Computed values

Within HSE, MnFeS2 [No. 115] is found to have a calculated energy gap of 2.35 eV.
Mg3Pd [No. 63] was studied in r²SCAN, where its volume-normalised absorption cross-section of a small spherical particle in water over 400–700 nm equals 16 μm²/μm³ and its volume-normalised absorption cross-section of a small spherical particle in water over 700–1350 nm equals 2.7 μm²/μm³.
SrIrZn3 [No. 129] was studied in r²SCAN, where its DOS at the Fermi level equals 0.44 per eV per atom.
Within r²SCAN, Sr2Pt3CuSi4 [No. 115] is found to have a modulus of the copper nuclear quadrupole coupling e²Qq/h of 5.56 MHz and a highest pure quadrupole resonance frequency of copper of 2.78 MHz.
Pd5Au6Bi [No. 71] was studied in r²SCAN, where its mean Bader atomic volume of palladium equals 15.7 Å^3, its mean Bader atomic volume of gold equals 18.1 Å^3 and its mean Bader atomic volume of bismuth equals 18.6 Å^3.
K2Np2TiS6 [C2/m] was studied in HSE, where its calculated smallest valence-to-conduction band separation at the same k-point equals 0.71 eV.
Within HSE, La2Au2SnGe [P3m1] is found to have a calculated band gap with SOC of 0.00 eV.
MnSnO(PO4) [P-1] was studied in r2SCAN+U, where its ΔE_hull equals 56 meV per atom, its ρ equals 5.06 g/cc and its formation enthalpy with spin-orbit coupling equals -2.192 eV per atom.
Within r²SCAN, Ba4Ga3Ge [No. 25] is found to have a ΔH_f of -0.53 eV per atom.
Dy3Co2Ge4 [No. 12] was studied in r²SCAN, where its mean Bader atomic volume of dysprosium equals 16.7 Å^3, its mean Bader atomic volume of cobalt equals 14.6 Å^3 and its mean Bader atomic volume of germanium equals 22.1 Å^3.
Within r²SCAN, Pd3PtGa [Pnma] is found to have a density of states at the Fermi energy including spin-orbit interaction of 0.75 per eV per atom.
Cs3AgF5 [No. 127] was studied in r2SCAN shifted to the HSE06 gap, where its long-wavelength refractive index equals 1.57, its ion-clamped dielectric constant equals 2.45, its real refractive index (589 nm) equals 1.59, its Δn(λ → ∞) equals 0.025, its birefringence value (Δn) at λ = 589 nm equals 0.031 and its Abbe number equals 38.
Ru2Ir [No. 8] was studied in r²SCAN, where its Re(ε) at 633 nm equals 5.4 and its imaginary part of the relative permittivity at 633 nm equals 47.
CaIn2As [No. 38] was studied in r2SCAN+rVV10, where its mean atomic volume equals 25.7 Å^3/atom.
Ca2Cu4Zn3Ga [No. 115] was studied in r²SCAN, where its intensity reflection coefficient at 450 nm equals 70 %, its intensity reflection coefficient at 550 nm equals 82 %, its intensity reflection coefficient at 633 nm equals 83 % and its intensity reflection coefficient at 650 nm equals 83 %.
Within r2SCAN+U, cubic Mn3B7O13Br boracite is found to have a ρ of 3.80 g/cc.
La2Pd2In [No. 71] was studied in r²SCAN, where its modulus of the palladium nuclear quadrupole coupling e²Qq/h equals 246 MHz, its highest pure quadrupole resonance frequency of palladium equals 73.7 MHz, its electric field gradient V_zz at In equals 2.27 ×10²¹ V/m², its EFG asymmetry parameter η at the In site equals 0.32, its modulus of the indium nuclear quadrupole coupling e²Qq/h equals 42.4 MHz and its highest pure quadrupole resonance frequency of indium equals 7.00 MHz.
Within r²SCAN, FeCoPt2 [No. 123] is found to have a bulk modulus B_0 of 223 GPa.
Ba4SrAl5Ge [No. 187] was studied in r²SCAN, where its lightness (L*) equals 77, its redness (a*) equals 0.00, its color parameter b* equals 4 and its C* (CIELAB color) equals 4.
Within r²SCAN, Bi4O5F2 [No. 2] is found to have a CBM effective mass of 0.97 mₑ.
Within r2SCAN+rVV10, KNaRuCl6 [No. 163] is found to have a modulus of the sodium nuclear quadrupole coupling e²Qq/h of 1.05 MHz, a highest pure quadrupole resonance frequency of sodium of 0.529 MHz, an electric field gradient V_zz at Ru of 21.5 ×10²¹ V/m², an EFG asymmetry parameter η at the Ru site of 0.05, a modulus of the ruthenium nuclear quadrupole coupling e²Qq/h of 239 MHz and a highest pure quadrupole resonance frequency of ruthenium of 71.6 MHz.
La2Ni4GeAs3 [No. 115] was studied in r²SCAN, where its interband contribution to ε_2 at 0.5 eV equals 45, its interband contribution to ε_2 at 0.75 eV equals 35, its interband contribution to ε_2 at 1 eV equals 23, its interband contribution to ε_2 at 1.25 eV equals 19, its interband contribution to ε_2 at 1.5 eV equals 14 and its interband contribution to ε_2 at 2 eV equals 14.
RbCrOsO6 [No. 149] was studied in r²SCAN, where its ⟨μ_spin(Cr)⟩ including induced moments equals 2.81 Bohr magnetons.
TlPbDyBr6 [No. 163] was studied in r2SCAN+rVV10 shifted to the HSE06 gap, where its long-wavelength refractive index equals 2.00, its ion-clamped dielectric constant equals 4.00, its real refractive index (589 nm) equals 2.08, its Δn(λ → ∞) equals 0.048, its birefringence value (Δn) at λ = 589 nm equals 0.056 and its Abbe number equals 18.
Cs3Ag2InF9 [P-3m1] was studied in r²SCAN, where its Curie point T_c equals 153 K, its molecular-field ordering temperature equals 364 K, its Weiss temperature θ_W equals 364 K and its energy width of the spin-wave spectrum equals 819 meV.
Within r2SCAN+rVV10, C3H5N5 [No. 14] is found to have a ⟨q_Bader⟩(C) of 1.53 e, a ⟨q_Bader⟩(H) of 0.41 e and a ⟨q_Bader⟩(N) of -1.32 e.
Y2IrCu2 [No. 15] was studied in r²SCAN, where its lightness (L*) equals 77, its redness (a*) equals 0.00, its color parameter b* equals -1 and its C* (CIELAB color) equals 1.
Within r2SCAN+rVV10, C10H8FNO2S [No. 2] is found to have a 2p-projected electron count per N site in the occupied bands of 3.5, a band center ε_2p − E_VBM of occupied N states of -2.60 eV, a 3p-projected electron count per S site in the occupied bands of 1.7, a band center ε_3p − E_VBM of occupied S states of -6.76 eV, a 2p-projected electron count per F site in the occupied bands of 5.3 and a band center ε_2p − E_VBM of occupied F states of -5.17 eV.
TiNiRhAu [No. 47] was studied in r²SCAN, where its ΔH_f equals -0.51 eV per atom.
Within r²SCAN, LaCoNiP2 [No. 119] is found to have a normalized first moment of the occupied Ni 3d projected density of states about E_F of -2.72 eV, a 3p-projected electron count per P site in the occupied bands of 3.7 and a normalized first moment of the occupied P 3p projected density of states about E_F of -4.30 eV.
Within r²SCAN, Sc3Zn2Al4 [C2/m] is found to have a ħω_p of 4.17 eV, an RMS Fermi velocity of 5.13 ×10⁵ m/s, a ρ_0 × λ of 15.6 ×10⁻¹⁶ Ω m², a minimum plasma energy ħω_p of 3.88 eV, a largest principal plasma frequency of 4.65 eV and a resistivity scaling figure of merit ρλ for the best axis of 13.1 ×10⁻¹⁶ Ω m².
Within r²SCAN, HfCoBN [No. 129] is found to have a bulk modulus B_0 of 276 GPa.